Calculations on the band of the torsion of OH bonded to Hf (one mode per cell) at the reacting site before the step O-H* + ZnEt2 → O-ZnEt* + C2H6 on hydroxylated monoclinic HfO2(-111) with terminal and bridging OH densities of 2.3 and 2.3 nm⁻² respectively (lateral cell size 1.3 nm²) with r2SCAN+rVV10 yield a fraction of the band's vibrational character from the assigned motion of 71 %.